1. B2 Cu3 O6(101) surface [P-1, No. 2]: r2SCAN+U+rVV10 (remark: may be polar) surface energy per unit area 0.9 J m⁻²